compound	observed	functional	remark	hole barrier from the film into the substrate [eV]	electron barrier from the substrate into the film [eV]
tetragonal CuInSe2 (110)/cubic ZnSe (110) heterojunction	the interface of ZnSe with CuInSe2: conduction band offset 0.84 eV (ZnSe's edge is the higher, from XPS valence offset and band gaps); the interface of ZnSe with CuInSe2 (chalcopyrite): valence band offset 0.7 eV (in size, XPS)	r2SCAN+rVV10 with HSE06 band edges	-	0.665	-0.935
trigonal MgI2 (0001)/rhombohedral Al2O3 (0001) heterojunction	-	r2SCAN+rVV10 with HSE06 band edges	-	0.632	-3.43
cubic LiBr (100)/cubic Cu3NbSe4 (100) heterojunction	-	r2SCAN+rVV10 with HSE06 band edges	-	-1.66	2.33
orthorhombic RuP2 (010)/perovskite GdGaO3 (100) heterojunction	-	r2SCAN+rVV10 with HSE06 band edges	4f levels left out	3.50	-1.28
hexagonal CdSe (10-10)/SnSe (010) (Cmcm) heterojunction	-	r2SCAN+rVV10 with HSE06 band edges	-	-1.28	-0.312
monoclinic La2Si2O7 (011)/tetragonal BaSrTi2O6 (100) [perovskite (110)] heterojunction	-	r2SCAN+rVV10 with HSE06 band edges	-	-0.350	3.29
Pm-3m KMgF3(110) on P31c Si3N4(10-10)	-	r2SCAN+rVV10 with HSE06 band edges	-	-3.85	-0.199
Fm-3m Rb2S(111) on Fm-3m Rb2Se(111)	-	r2SCAN+rVV10 with HSE06 band edges	-	-0.238	0.0908
hexagonal BN (0001)/orthorhombic Bi2TeO6 (111) heterojunction	-	r2SCAN+rVV10 with HSE06 band edges	-	1.26	3.81
zinc-blende ZnTe (110)/trigonal BaMg2Sb2 (0001) heterojunction	-	r2SCAN+rVV10 with HSE06 band edges	-	-0.291	0.577
F-43m ZnS(110) on P42/mnm MgH2(110), fit 2	-	r2SCAN+rVV10 with HSE06 band edges	-	1.31	-0.161
rhombohedral Sb2Te3 (0001)/rhombohedral Ga2O3 (0001) heterojunction	-	r2SCAN+rVV10 with HSE06 band edges	-	2.24	-2.18